Simulation summary

| Crystal | Space group | Functional | Remark | Energy of mixing from Ca2La2Ru and Ca2La2Ir in the P4/mmm structure [meV/atom] |
|---|---|---|---|---|
| RuIrLa4Ca4 | I4/mmm | PBEsol | doubtful: the cell and its end members may not have kept one structure | 8.619 |